Computed values

FeZrN2Cl [F222] | SevenNet-l3i5 (machine-learned potential) | highest phonon frequency at q = 0 for the cell used in the calculation 849.2 1/cm
HfZrO4 [P-4m2] | DFT-PBE (remark: without LO-TO splitting) | highest phonon wavenumber at q = 0 (without LO–TO splitting) 644 1/cm
CdZn5O6 [P3m1], +0.5% biaxial strain in the (0001) plane | DFT-PBE | atomic volume 13.2 Å3/atom
IrCu₂ [P3̄m1, No. 164] | DFT-r2SCAN | formation energy per atom 0.05 eV atom⁻¹
TaMoS2Se2, sheet | MS2 (remark: doubtful: it includes the strain energy of another functional's geometry) | formation energy per atom -0.86 eV atom⁻¹
Sr3ZrHfTiO9 [Amm2] | DFT (LDA) | average electron effective mass 0.64 m0
Mg₂SnO₄ [P3̄m1, No. 164] | PBE0 | theoretical min. direct gap 4.395 eV
CaMgCuS₃ [P6̄, No. 174], +1% [0001] uniaxial strain | DFT-PBE | cell parameter a 6.316 Å | unit-cell edge length c 3.676 Å | theoretical density 2.931 g/cc | average nearest-neighbor distance ⟨d_NN⟩ 2.401 Å | min. Cu–1NN distance 2.223 Å | longest center-to-vertex distance in the Cu coordination polyhedron 2.223 Å
ordered Na₀.₅Li₀.₅I₃O₈ [P4̄, No. 81] | PET-OMat-S (machine-learned potential) | atomic volume 16.3 Å3/atom
ZnCdAl [P4mm, No. 99], -1% [110] uniaxial strain | PBE+D3(BJ) | near-Fermi-level density of states (DOS, window half-width ≈ 0.2 eV) 0.280 states/eV per atom | average electron speed at the Fermi level 10.38 10⁵ m/s | strain energy 0.666 meV atom⁻¹ | uniaxial normal stress (compression negative) -0.979 GPa
In₃P₂As [P3m1, No. 156], +0.75% isotropic strain within the (0001) plane | HSE06@PBE | theoretical E_g 1.02 eV
LiLaPbP2 [Pmmm] | DFT-PBE | atomic volume 22.6 Å3/atom